Computed values

Formula	Space group	Functional	Result
MnGa2TeSe3	P1, #1	r2SCAN+rVV10	hole effective mass at 12° from the c axis 0.58 mₑ; hole mass 23° off the (010) normal 2.3 mₑ; hole effective mass at 7° from the normal to the bc plane 12 mₑ
PdN2F2	C2/m	r2SCAN+rVV10	a-axis hole mass m_h,a 1.8 mₑ; m*_h,b 3.3 mₑ
KCeGeS4	P21, #4	r2SCAN+rVV10	m*_h,b 32 mₑ
EuLuAgTe3	Cmcm	r2SCAN+rVV10	a-axis hole mass m_h,a 11 mₑ; m_h* (∥ c) 44 mₑ
Ca2N2At	C2/c, #15	r2SCAN	m*_h,b 1.3 mₑ; hole effective mass at 3° from the c axis 1.8 mₑ; hole effective mass at 3° from the normal to the bc plane 24 mₑ
MgMnP2O7	C2, #5	r2SCAN+U	m*_h,b 5.8 mₑ; hole effective mass at 4° from the a axis 15 mₑ
LiB(OH)4	Pbca	r2SCAN	a-axis hole mass m_h,a 8.2 mₑ; m_h* (∥ c) 12 mₑ; m*_h,b 29 mₑ
Cs3KF4	Cmmm	r2SCAN	a-axis hole mass m_h,a 1.5 mₑ; m_h* (∥ c) 1.6 mₑ; m*_h,b 20 mₑ